hybrid DFT (HSE06) run on Ru4YP2 (space group P4_2/mnm, no. 136), Fe substitutional on Ru, 1/16 substitution finished: near-Fermi-level density of states (DOS, window half-width ≈ 0.4 eV) = 0.442 states/eV per atom, spin polarization near E_F = -6.14 %, total magnetization of the cell = 5.937 μ_B, largest local spin magnetic moment μ_spin = 3.392 μ_B
DFT (r2SCAN) run on ThSi2-type YSi2 (space group I41/amd), Rh substituting for Si, 1 in 20 finished: near-Fermi-level density of states (DOS, window half-width ≈ 0.4 eV) = 0.391 states/eV per atom
DFT (PBEsol) run on V5Rh4Pd (space group P4/mmm), Ti substituting for V (site 1 of 3), 20% Ti finished: near-Fermi-level density of states (DOS, window half-width ≈ 0.4 eV) = 1.095 states/eV per atom
DFT (r2SCAN) run on Pd3Au2In2 (space group R-3m), Co substituting for Au, 1 in 8 finished: near-Fermi-level density of states (DOS, window half-width ≈ 0.4 eV) = 0.343 states/eV per atom, spin polarization near E_F = -4.86 %, total magnetization of the cell = 2.069 μ_B, largest local spin magnetic moment μ_spin = 2.059 μ_B
MS1 run on Si27PC4 (space group P1), far pair (remark: doubtful: the cells may differ in a second way, such as a distortion that only some of them made, so their differences needn't come from the stated change) finished: near-Fermi-level density of states (DOS, window half-width ≈ 0.4 eV) = 0.042 states/eV per atom
DFT (r2SCAN) run on Al2PdFe (space group P4/mmm, no. 123), Si substitutional on Al, 1/16 substitution finished: near-Fermi-level density of states (DOS, window half-width ≈ 0.4 eV) = 0.255 states/eV per atom
r²SCAN+rVV10 run on BiPt6Mg (space group P4/mmm, no. 123), Ag substitutional on Pt (next to 4 Mg and 8 Pt), 1/24 substitution finished: near-Fermi-level density of states (DOS, window half-width ≈ 0.4 eV) = 0.441 states/eV per atom
MVS run on Ir5Sc2B2Si (space group P4/mbm, no. 127), neutral Sc vacancy, periodic cell with 40 atoms finished: near-Fermi-level density of states (DOS, window half-width ≈ 0.4 eV) = 0.243 states/eV per atom
DFT (r2SCAN) run on NiPt2Ge4 (space group R-3m, no. 166), neutral Pt vacancy, periodic cell with 28 atoms finished: near-Fermi-level density of states (DOS, window half-width ≈ 0.4 eV) = 0.365 states/eV per atom
DFT (PBEsol) run on UNCl (space group P4/nmm), S substituting for N, 1 in 8 (remark: doubtful) finished: near-Fermi-level density of states (DOS, window half-width ≈ 0.4 eV) = 1.625 states/eV per atom, spin polarization near E_F = 94.54 %
r²SCAN+rVV10 run on Mn4ZrCaSi4 (space group P4/mmm, no. 123) finished: near-Fermi-level density of states (DOS, window half-width ≈ 0.4 eV) = 0.462 states/eV per atom, spin polarization near E_F = -30.32 %, largest local spin magnetic moment μ_spin = 2.460 μ_B
r²SCAN+rVV10 run on ordered W0.75Mo0.25 (space group P4/mmm, no. 123) finished: near-Fermi-level density of states (DOS, window half-width ≈ 0.4 eV) = 0.454 states/eV per atom
DFT (PBEsol) run on NiAs-type NbS (space group P63/mmc), N substituting for S, 1 in 18 finished: near-Fermi-level density of states (DOS, window half-width ≈ 0.4 eV) = 0.609 states/eV per atom
DFT (LDA) run on molybdenum triboride (MoB3) (space group R-3m, no. 166), Al substitutional on B, 1/24 substitution finished: near-Fermi-level density of states (DOS, window half-width ≈ 0.4 eV) = 0.144 states/eV per atom
DFT (LDA) run on Co9WNbTi (space group Amm2, no. 38), Al substitutional on Co (next to 8 Co, 2 Nb and 2 W), 1/18 substitution finished: near-Fermi-level density of states (DOS, window half-width ≈ 0.4 eV) = 0.962 states/eV per atom
DFT (PBEsol) run on Ga2In5Te5Se2 (space group P1, no. 1), neutral Se vacancy (next to 6 In), periodic cell with 42 atoms finished: near-Fermi-level density of states (DOS, window half-width ≈ 0.4 eV) = 0.381 states/eV per atom
DFT (r2SCAN) run on CoRh3 (space group P6_3/mmc, no. 194), neutral Rh antisite on the Co site, periodic cell with 24 atoms finished: near-Fermi-level density of states (DOS, window half-width ≈ 0.4 eV) = 1.064 states/eV per atom, spin polarization near E_F = -4.49 %, total magnetization of the cell = 21.76 μ_B, largest local spin magnetic moment μ_spin = 2.282 μ_B
r²SCAN+SOC run on Mo4VGe3 (space group C2/c, no. 15) finished: near-Fermi-level density of states (DOS, window half-width ≈ 0.4 eV) = 0.582 states/eV per atom
hybrid DFT (HSE06) run on ZnGa3Al12 (space group P4/mmm), neutral Al-on-Ga antisite (site 1 of 2), 32-atom cell finished: near-Fermi-level density of states (DOS, window half-width ≈ 0.4 eV) = 0.360 states/eV per atom
rev-vdW-DF2 run on 1T-platinum(IV) selenide, Rh substitutional on Pt, 1/9 substitution finished: near-Fermi-level density of states (DOS, window half-width ≈ 0.4 eV) = 0.253 states/eV per atom
BEEF-vdW run on InAgAuPd (space group P4_2/mmc, no. 131) finished: near-Fermi-level density of states (DOS, window half-width ≈ 0.4 eV) = 0.361 states/eV per atom
DFT (r2SCAN) run on Heusler GaNi2Sc finished: near-Fermi-level density of states (DOS, window half-width ≈ 0.4 eV) = 0.634 states/eV per atom
MS-B86bl run on In3Se2 (space group R-3m) finished: near-Fermi-level density of states (DOS, window half-width ≈ 0.4 eV) = 0.260 states/eV per atom
AM05 run on NiCo3Yb2Si4 (space group C222, no. 21) finished: near-Fermi-level density of states (DOS, window half-width ≈ 0.4 eV) = 0.542 states/eV per atom